Simulation summary

HSE run on Fe6PdPt3Ni4 in #1 finished: calculated bandgap energy = 0.0 eV
MACE-MPA-0 (machine-learned potential) run on Hf4NbN4 in #87 finished: formation energy from the elements = -1.6 eV/atom